[r2SCAN+rVV10] rock salt BiPr (remark: 4f moments left out): net magnetic moment = 0.00 μB/atom
[r2SCAN+rVV10] BaCu₄S₄ [I4/m]: net magnetic moment = 0.00 μB/atom
[r2SCAN] Al₂Mo₃O₁₂ [R3̄c]: net magnetic moment = 0.00 μB/atom
[r2SCAN] LuRh [Pm-3m]: net magnetic moment = 0.00 μB/atom